TaNbC2 (P4/mmm) (+0.75% uniaxial strain along [110]) was studied in WC+SOC, where its density of states within about 0.2 eV of the Fermi level equals 0.343 states/eV per atom and its mean Fermi velocity equals 8.398 10⁵ m/s.
C1 Ge1 Nb1 Sn1 (Pmm2, No. 25) was studied in r²SCAN+rVV10, where its density of states within about 0.2 eV of the Fermi level equals 0.534 states/eV per atom and its mean Fermi velocity equals 4.624 10⁵ m/s.
Within DFT (PBEsol), Hf2 O8 Ti1 V1 (Pmm2, No. 25) is found to have a volume of 10.2 Å³ per atom.
Ti3Mo3Al2C4 (P-3m1) was studied in PET-MAD-S 1.6 (machine-learned potential), where its volume equals 12.4 Å³ per atom.